crystal, space group, method, incompressibility [GPa]
WZnAl2, Pmm2, PET-OMAD-S (machine-learned potential), 136